Sc$_{5}$Pd$_{4}$Zn (space group P4/mmm, No. 123) | DFT-PBEsol | softest optical mode frequency at q = 0 (negative if unstable): 53.37 cm-1
MoNiB2 (space group Pnma), neutral Ni vacancy, 32-atom cell, from the pure elements | r²SCAN+rVV10 | E$_{form}$: 1.6 eV